Calculated properties

AMSET (on r2SCAN's bands) gives Rb2Sn2O3 [R-3m] (wavelength: 580, thickness: 600, diameter: 10, bias: 0.5, gap: G0W0, bands: semilocal) an electron mobility in the photodiode of 54.7 cm²/(V s) and a hole mobility in the photodiode of 101.7 cm²/(V s).

AMSET (on r2SCAN's bands) predicts that AgLiCl₂ [R-3m] (wavelength: 193, thickness: 2000, diameter: 80, bias: 5, gap: HSE06, bands: semilocal) has an electron mobility in the photodiode of 22.9 cm²/(V s) and a hole mobility in the photodiode of 3.3 cm²/(V s).